Crystal  System  Functional  Remark  Result
amorphous indium gallium zinc oxide with an atomic ratio of In:Ga:Zn = 3:2:1  O atom (bonded to 2 Ga and 1 Zn; 3.72 Å from the defect) at an O vacancy (charge 0; the missing O was bonded to 1 In, 1 Ga and 2 Zn; nearest metals Ga at 1.7 Å, Zn at 2.0 Å, In at 2.4 Å, Zn at 2.5 Å and Ga at 3.2 Å)  r²SCAN  such values missed their lab check; a learned potential made the glass  oxygen-17 quadrupolar coupling C_Q 5.43 MHz; EFG asymmetry parameter η 0.30
amorphous Ga-Zn oxide (Ga:Zn = 2:1)  O atom (bonded to 2 Ga and 1 Zn; 3.67 Å from the defect) at an O vacancy (charge +2; the missing O was bonded to 2 Ga and 1 Zn; nearest metals Zn at 1.8 Å, Ga at 2.1 Å, Ga at 2.6 Å, Zn at 3.0 Å and Ga at 3.3 Å)  HSE06 on r²SCAN geometries  such values missed their lab check; a learned potential made the glass  oxygen-17 quadrupolar coupling C_Q 2.34 MHz
amorphous In-Ga-Zn oxide (In:Ga:Zn = 10:1:1)  O atom (bonded to 3 In; 3.52 Å from the defect) at an O vacancy (charge 0; the missing O was bonded to 3 In and 1 Ga; nearest metals Ga at 1.7 Å, In at 1.9 Å, In at 2.4 Å, In at 2.9 Å and In at 3.5 Å)  LAK on r²SCAN geometries  such values missed their lab check; a learned potential made the glass  oxygen-17 quadrupolar coupling C_Q 4.81 MHz
non-crystalline In-Zn oxide of metal composition In:Zn = 1:2  O atom (bonded to 2 In and 2 Zn at 2.04 to 2.13 Å), quenched sample no. 5, free of defects  r²SCAN  such values missed their lab check; a learned potential made the glass  oxygen-17 quadrupolar coupling C_Q -1.64 MHz; EFG asymmetry parameter η 0.51
non-crystalline In-Zn oxide of metal composition In:Zn = 2:1  O atom (bonded to 2 In and 2 Zn; 2.98 Å from the defect) at interstitial H (charge -1; as a hydroxyl; nearest metals Zn at 2.4 Å, In at 2.6 Å, In at 2.7 Å, Zn at 2.8 Å and In at 2.9 Å)  r²SCAN  such values missed their lab check; a learned potential made the glass; it may ionize in a larger cell; metals trap two of the electrons, and in HSE06 such forms are almost never as stable as charge +1; includes a lasting rearrangement of the glass  oxygen-17 quadrupolar coupling C_Q 1.58 MHz; EFG asymmetry parameter η 0.26
non-crystalline In-Ga oxide of metal composition In:Ga = 1:2  O atom (bonded to 1 In and 3 Ga; 3.11 Å from the defect) at an O vacancy holding two H (charge +2; as one H on metal and a hydroxyl; the missing O was bonded to 3 Ga; nearest metals Ga at 1.8 Å, Ga at 2.3 Å, Ga at 2.7 Å, Ga at 3.0 Å and Ga at 3.0 Å)  HSE06 on r²SCAN geometries  such values missed their lab check; a learned potential made the glass; the sign means little, as η is near 1  oxygen-17 quadrupolar coupling C_Q -3.30 MHz
non-crystalline Ga-Zn oxide of metal composition Ga:Zn = 1:2  O atom (bonded to 1 Ga and 3 Zn; 3.39 Å from the defect) at interstitial H (charge -1; as a hydroxyl; nearest metals Zn at 2.4 Å, Zn at 2.5 Å, Zn at 2.6 Å, Zn at 2.6 Å and Ga at 3.2 Å)  HSE06 on r²SCAN geometries  such values missed their lab check; a learned potential made the glass; metals trap two of the electrons, and in HSE06 such forms are almost never as stable as charge +1; includes a lasting rearrangement of the glass; the sign means little, as η is near 1  oxygen-17 quadrupolar coupling C_Q -1.95 MHz
non-crystalline In-Zn oxide of metal composition In:Zn = 1:1  O atom (bonded to 4 Zn at 1.94 to 2.03 Å), quenched sample no. 6, free of defects  HSE06 on r²SCAN geometries  such values missed their lab check; a learned potential made the glass  oxygen-17 quadrupolar coupling C_Q 2.95 MHz
non-crystalline In-Ga oxide of metal composition In:Ga = 2:1  O atom (bonded to 1 In and 2 Ga at 1.82 to 2.04 Å), quenched sample no. 7, free of defects  HSE06 on r²SCAN geometries  such values missed their lab check; a learned potential made the glass  oxygen-17 quadrupolar coupling C_Q 5.99 MHz
non-crystalline In-Ga oxide of metal composition In:Ga = 3:1  O atom (bonded to 3 In; 2.82 Å from the defect) at interstitial H (charge -1; as a hydroxyl; nearest metals In at 2.5 Å, In at 2.5 Å, In at 2.6 Å, In at 2.8 Å and In at 3.2 Å)  r²SCAN  such values missed their lab check; a learned potential made the glass; metals trap two of the electrons, and in HSE06 such forms are almost never as stable as charge +1; includes a lasting rearrangement of the glass  oxygen-17 quadrupolar coupling C_Q 4.27 MHz; EFG asymmetry parameter η 0.49
non-crystalline Ga-Zn oxide of metal composition Ga:Zn = 5:1  O atom (bonded to 3 Ga; 2.81 Å from the defect) at interstitial H (charge -1; as H on metal; nearest metals Ga at 1.5 Å, Ga at 2.5 Å, Ga at 2.8 Å, Ga at 2.9 Å and Ga at 2.9 Å)  r²SCAN  such values missed their lab check; a learned potential made the glass; usually not the lowest form at this charge; includes a lasting rearrangement of the glass  oxygen-17 quadrupolar coupling C_Q 5.72 MHz; EFG asymmetry parameter η 0.39
non-crystalline Ga-Zn oxide of metal composition Ga:Zn = 1:5  O atom (bonded to 1 Ga and 3 Zn; 3.39 Å from the defect) at interstitial H (charge +1; as a hydroxyl; nearest metals Zn at 2.4 Å, Zn at 2.6 Å, Zn at 3.1 Å, Ga at 3.1 Å and Zn at 3.1 Å)  LAK on r²SCAN geometries  such values missed their lab check; a learned potential made the glass; the sign means little, as η is near 1  oxygen-17 quadrupolar coupling C_Q 3.05 MHz
amorphous indium gallium zinc oxide with an atomic ratio of In:Ga:Zn = 1:3:6  O atom (neighbours Ga at 1.83 Å (which has 4 O), Zn at 1.85 Å (3 O), Zn at 2.01 Å (4 O); 2.59 Å from the defect) at an O vacancy (charge 0; the missing O was bonded to 2 Ga and 1 Zn; nearest metals Ga at 1.5 Å, Ga at 1.6 Å, Zn at 2.4 Å, Ga at 3.3 Å and Zn at 3.5 Å)  LAK on r²SCAN geometries  such values missed their lab check; a learned potential made the glass  oxygen-17 quadrupolar coupling C_Q 4.26 MHz; EFG asymmetry parameter η 0.49
amorphous In-Ga-Zn oxide (In:Ga:Zn = 2:1:2)  O atom (bonded to 3 In and 1 Zn; to 2 In and 2 Zn without the defect; 1.90 Å from the defect) at an O vacancy (charge +2; the missing O was bonded to 2 In and 1 Zn; nearest metals In at 1.7 Å, In at 2.4 Å, Zn at 2.8 Å, Ga at 3.1 Å and Zn at 3.5 Å)  HSE06 on r²SCAN geometries  such values missed their lab check; a learned potential made the glass; the sign means little, as η is near 1  oxygen-17 quadrupolar coupling C_Q -4.11 MHz
non-crystalline In-Zn oxide of metal composition In:Zn = 1:5  O atom (bonded to 4 Zn at 1.98 to 2.14 Å), quenched sample no. 5, free of defects  HSE06 on r²SCAN geometries  such values missed their lab check; a learned potential made the glass; the sign means little, as η is near 1  oxygen-17 quadrupolar coupling C_Q -3.59 MHz
amorphous In-Ga-Zn oxide (In:Ga:Zn = 4:1:1)  O atom (bonded to 1 In, 1 Ga and 2 Zn; to 1 In, 1 Ga and 1 Zn without the defect; 3.55 Å from the defect) at an O vacancy with one H 3.5 Å away (charge -1; as H on metal; the missing O was bonded to 2 In and 1 Ga; the metals nearest to the vacant site are In at 1.7 Å, In at 1.8 Å, In at 2.1 Å, In at 3.0 Å and In at 3.6 Å)  HSE06 on r²SCAN geometries  such values missed their lab check; a learned potential made the glass; it may ionize in a larger cell; metals trap two of the electrons, and in HSE06 such forms are almost never as stable as charge +1  oxygen-17 quadrupolar coupling C_Q 2.69 MHz
amorphous indium gallium zinc oxide with an atomic ratio of In:Ga:Zn = 1:1:4  O atom (bonded to 1 In, 1 Ga and 1 Zn; 3.37 Å from the defect) at an O vacancy (charge +2; the missing O was bonded to 4 Zn; nearest metals Zn at 1.9 Å, Zn at 2.0 Å, Zn at 2.2 Å, Zn at 2.5 Å and Zn at 3.4 Å)  HSE06 on r²SCAN geometries  such values missed their lab check; a learned potential made the glass; includes a lasting rearrangement of the glass  oxygen-17 quadrupolar coupling C_Q 6.15 MHz
amorphous indium gallium zinc oxide with an atomic ratio of In:Ga:Zn = 2:1:3  O atom (bonded to 1 In and 2 Zn; 2.81 Å from the defect) at interstitial H (charge -1; as a hydroxyl; nearest metals Zn at 2.2 Å, In at 2.4 Å, In at 2.6 Å, Zn at 2.7 Å and Zn at 2.8 Å)  LAK on r²SCAN geometries  such values missed their lab check; a learned potential made the glass; it may ionize in a larger cell; metals trap two of the electrons, and in HSE06 such forms are almost never as stable as charge +1  oxygen-17 quadrupolar coupling C_Q 3.76 MHz
non-crystalline In-Zn oxide of metal composition In:Zn = 5:1  O atom (bonded to 3 In; 3.46 Å from the defect) at an O vacancy (charge +2; the missing O was bonded to 3 In; nearest metals In at 2.3 Å, In at 2.5 Å, In at 3.0 Å, In at 3.6 Å and In at 3.7 Å)  HSE06 on r²SCAN geometries  such values missed their lab check; a learned potential made the glass; includes a lasting rearrangement of the glass  oxygen-17 quadrupolar coupling C_Q -4.22 MHz
amorphous indium gallium zinc oxide with an atomic ratio of In:Ga:Zn = 1:3:2  O atom (bonded to 2 In, 1 Ga and 1 Zn; 3.37 Å from the defect) at an O vacancy (charge +2; the missing O was bonded to 2 Ga; nearest metals Ga at 1.6 Å, Ga at 2.7 Å, Zn at 2.8 Å, Ga at 3.1 Å and In at 3.5 Å)  HSE06 on r²SCAN geometries  such values missed their lab check; a learned potential made the glass; includes a lasting rearrangement of the glass  oxygen-17 quadrupolar coupling C_Q -4.01 MHz
amorphous In-Ga-Zn oxide (In:Ga:Zn = 2:1:1)  O atom (bonded to 2 Ga and 1 Zn; to 2 Ga and 2 Zn without the defect; 2.27 Å from the defect) at an O vacancy holding two H (charge 0; as two H on metals; the missing O was bonded to 1 In, 2 Ga and 1 Zn; nearest metals Ga at 1.7 Å, Zn at 1.8 Å, In at 2.2 Å, Ga at 3.1 Å and In at 3.7 Å)  LAK on r²SCAN geometries  such values missed their lab check; a learned potential made the glass  oxygen-17 quadrupolar coupling C_Q 4.67 MHz
amorphous indium gallium zinc oxide with an atomic ratio of In:Ga:Zn = 4:2:3  O atom (bonded to 1 Ga and 2 Zn; 3.63 Å from the defect) at an O vacancy with one H 2.8 Å away (charge -1; as H on metal; the missing O was bonded to 3 In; the metals nearest to the vacant site are In at 1.9 Å, In at 2.0 Å, In at 2.5 Å, In at 3.1 Å and In at 3.2 Å)  HSE06 on r²SCAN geometries  such values missed their lab check; a learned potential made the glass; metals trap two of the electrons, and in HSE06 such forms are almost never as stable as charge +1  oxygen-17 quadrupolar coupling C_Q 5.12 MHz
amorphous indium gallium zinc oxide with an atomic ratio of In:Ga:Zn = 2:3:1  O atom (bonded to 1 In and 2 Ga; 3.69 Å from the defect) at interstitial H (charge +1; as a hydroxyl; nearest metals Ga at 2.4 Å, Ga at 2.7 Å, Ga at 2.7 Å, Ga at 3.4 Å and In at 3.5 Å)  LAK on r²SCAN geometries  such values missed their lab check; a learned potential made the glass; the sign means little, as η is near 1  oxygen-17 quadrupolar coupling C_Q -4.00 MHz
amorphous In<sub>2</sub>O<sub>3</sub>  O atom (bonded to 4 In at 2.08 to 2.29 Å) (the lower in coupling of 2 such), quenched sample no. 6, free of defects  r²SCAN  such values missed their lab check; a learned potential made the glass  oxygen-17 quadrupolar coupling C_Q -2.30 MHz; EFG asymmetry parameter η 0.78